Simulation summary

r2SCAN+D3(BJ) gives CuPt-type Ga0.5In0.5As a computed band gap Eg of 0.2 eV. In experiments on Ga0.5In0.5As (alloy, F-43m), the band gap is 0.72 eV (polycrystal, 300 K, direct, n = 5e16 to 2.5e18 cm-3, photoconductivity).